Computed values

r2SCAN+rVV10 predicts that beta-Sr2GeN2 has a crystallographic density D_x of 4.94 g cm⁻³, an energy relative to the most stable decomposition products of 8 meV per atom, an E_coh of 4.38 eV atom⁻¹ and a density of states at the Fermi level of 0.05 per eV per atom.
DFT-HSE06 gives cubic elpasolite Cs2NaLaBr6 in Fm-3m a calculated energy gap of 5.53 eV.
DD-r2SCANH with spin-orbit coupling gives Pb7Th3Si6O25 in No. 1 a calculated energy gap of 4.77 eV.
DFT-PBE predicts that CrTiO4 in No. 109 has a net spin moment of 0.33 μ_B/atom.